First-principles data

| formula | symmetry | system | theory | result |
|---|---|---|---|---|
| disilicon dinitride oxide | Cmc2₁ | vanadium on the Si site, substitution level 1/16 | DFT (PBEsol) | total magnetic moment per cell 1 μB; largest on-site spin moment 0.741 μB |
| Sr₂AlGeAs | P1̄ | - | HSE06 hybrid DFT | lattice parameter a 4.284 angstrom; unit-cell parameter b 7.680 angstrom; unit-cell parameter c 9.470 angstrom |
| MgScPd4Sn2 | R-3m | (11-20) surface, 6.8 Å film | r2SCAN meta-GGA | electron work function 4.27 eV |
| LiTiTe2 | P-3m1 | (11-20) surface, 9.7 Å film | r2SCAN meta-GGA | magnetization M 0.15 μ_B/atom |